| formula | space group | system | functional | result |
|---|---|---|---|---|
| aluminum tin telluride AlSnTe₃ | #162 | (0001)-plane biaxial strain: +1% | r2SCAN+rVV10 | length of lattice vector a 7.206 angstrom; cell length c 7.275 angstrom; density ρ 5.365 g/cm3; average nearest-neighbor distance 2.784 angstrom; smallest first-neighbour distance of tellurium 2.775 angstrom; largest Te–ligand distance in the first coordination shell 2.859 angstrom |
| Sr3Ca3SnS8 | R-3m | - | DFT-r2SCAN | length of lattice vector a 8.172 angstrom; cell length c 20.49 angstrom; density ρ 3.188 g/cm3; average nearest-neighbor distance 2.767 angstrom |